compound; space group; functional; calculated electronic band gap [eV]
monoclinic C12H8N4O2; #12; HSE06+D3(BJ); 2.1